Calculated properties

K3MnSe4 (P-3) was studied in a learned potential, on a structure that the potential relaxed and DFT didn't, where its volume of the MLFF-optimized structure without DFT optimization equals 39.06 Å3/atom, its formation energy from a machine-learning potential on its own relaxed structure without DFT relaxation equals -0.895 eV/atom and its energy relative to competing phases from a machine-learning potential, on a geometry optimized with the potential but not with DFT equals 203 meV per atom.